Simulation summary

[HSE06] C-site Si near the boundary between SiO2 and polar-face 4H-SiC, in 4H-SiC, 6.4 Å from Si-face SiO2/4H-SiC(0001) interface 1, site coordinated by 4 Si (remark: one site in one model; one charge is only metastable; this method missed its lab check): optical charge-transition level from charge +2 to +1, relative to the 4H-SiC VBM = 0.04 eV, reorganisation energy released in charge state +1 after vertical charge transition from +2 = 0.30 eV, configuration coordinate displacement ΔQ for the +2/+1 transition = 0.9 amu^½ Å
[HSE06] wurtzite GaN (space group P63mc), Li on Ga's site next to a vacancy of N, net spin 1 μB at charge 0 and 0 μB at charge -1, in a metastable form at charge -1 (remark: one charge is never the lowest (negative U)): E(0/1-) - E_VBM = 1.23 eV, E_CBM - E(0/1-) = 1.98 eV
[CCSD(T) with measured sublimation enthalpies] the reaction RuOF4(g) + 2 HCHO(g) → Ru(s) + CO2(g) + CO(g) + 4 HF(g): change in enthalpy on reaction, ΔH, at 298 K = -6.89 eV
[r2SCAN+rVV10] a-SiO2 with an OH site density of 4.1 sites/nm², inhibitor layer of (3-aminopropyl)triethoxysilane (bound by APTES + H* → SiC7H18NO2* + C2H6O), 1.45 nm² supercell (remark: this method missed its lab check on layers' densities and losses; one patch of a glass that a learned potential made; the slab has a lower form): ΔE_rxn per added molecule, 0 → 0.7 nm⁻² = -1.39 eV, ΔE_rxn per added molecule, 0.7 → 1.4 nm⁻² = -1.30 eV, ΔE_rxn per added molecule, 1.4 → 2.1 nm⁻² = -0.19 eV
[r2SCAN with semicore states] amorphous InGaO_x (In/Ga = 1/5), In atom (bonded to 6 O at 2.00 to 2.57 Å), pristine structure from quench run 2 (remark: such values missed their lab check, which had only other elements; a learned potential made the glass): ¹¹⁵In quadrupolar coupling constant C_Q = -456 MHz
[HSE06 + transition-state theory with a kT/h prefactor] •Si≡Si3 defect near the SiO2/Si(001) interface in model 3, 0.8 Å into the Si from interface 2, total charge 0, reaction: Si• + H2 → Si-H + H (remark: one path at one site in one model; this method missed its lab check): log10 of the forward rate constant (s⁻¹) from the ZPE-corrected barrier at 125 °C = 0.4, log10 of the forward rate constant (s⁻¹) from the ZPE-corrected barrier at 400 °C = 5.8
[r²SCAN] B2 RuAl, Ga_Al (remark: not checked against measurements): isotropic elastic dipole (positive for lattice expansion) = 0.5 eV
[r2SCAN ΔSCF] CuAu-I ordered InGaAs2 (space group P-4m2), In on As's site, In and Ga in alternate (001) planes (the real alloy is mostly random), charge 0, atom: Ga with 3 As at 2.46 to 2.48 Å and 1 In at 2.53 Å, 2.5 Å from the defect (remark: such values missed their lab check, which had only other elements; one k-point can split like atoms by about 0.3 eV): EB(Ga 2p) − EB(Ga 2p, perfect crystal) = -0.53 eV, initial-state contribution to the Ga 2p core-level shift relative to the perfect crystal = -0.41 eV, final-state contribution to the Ga 2p core-level shift relative to the perfect crystal = -0.12 eV